amorphous InGaZnO4 containing an H_i defect, Δμ = 0 relative to ½H2, EF = CBM, sample 8 with 168 atoms
functional: r2SCAN meta-GGA
remark: a learned potential made the glass; the activation energy is too high, to judge by measurements; corrected for the glass's own relaxation
E_form,min + E_mig (long-range), charge +1: 0.13 eV